Simulation summary

## Y2RuO6 (P21/c, monoclinic)
DFT-r2SCAN results
maximum on-site magnetic moment: 1.01 μB
saturation magnetization: 0.00 T
energy gain of the FM state over the most stable alternative spin configuration: -5 meV per magnetic atom

## Li2CaMgAl2N4 (P-1)
DFT-r2SCAN results
volume per atom: 11 Å³ per atom

## AlTi3O8 (P2/m, monoclinic)
r²SCAN+U results
remark: the magnetic order is undecided
total magnetic moment per atom: 0.0 Bohr magnetons per atom

## Ir4GaB3 (Pmmm, orthorhombic)
DFT-r2SCAN results
ΔE_f: -0.1 eV per atom

## NiPt3Si4 (210) (Pm, monoclinic), no spin
DFT-r2SCAN results
surface energy per unit area: 1.5 J/m²

## CaC3H3Br2 (P-3, trigonal)
DFT-r2SCAN results
volume per atom: 17 Å³ per atom

## CsNi2B2 (Cmcm)
DFT-r2SCAN results
specific surface energy of the easiest face in its most favourable termination: 0.26 J/m²
work function of the most stable termination of the lowest-energy surface: 1.65 eV

## Lu8Hf6O23 (P1, triclinic)
DFT-r2SCAN results
total magnetic moment per atom: 0.0 Bohr magnetons per atom